| Compound | Space group | System | Theory | Remark | Isotropic ⁷Li hyperfine coupling a [MHz] | Axial ⁷Li hyperfine coupling b (A∥ = a + 2b) [MHz] | Quadrupole coupling eQVzz/h of ⁷Li [MHz] | Net spin on the atom (in its Voronoi cell) [electrons] |
|---|---|---|---|---|---|---|---|---|
| indium gallium zinc oxide | P2/m | substitutional Li impurity at the Zn site, Ga and Zn ordered in rows, charge 0, spin 1/2, about C1 symmetry, nucleus: Li with 4 O at 1.95 to 2.03 Å, part of the defect, 2.03 Å from the atom with the most spin | r²SCAN on HSE06 geometries | - | -2.63 | 2.10 | -0.12 | -0.005 |
| cubic diindium trioxide | - | substitutional Li impurity at the In site, charge -1, spin 1/2, on the In site with 6 O at a mean 2.19 Å, about C1 symmetry, nucleus: Li with 3 O at 1.92 to 2.33 Å, part of the defect, 2.78 Å from the atom with the most spin | PBEsol on HSE06 geometries | this charge is never the stable one | -1.17 | 0.82 | -0.15 | -0.001 |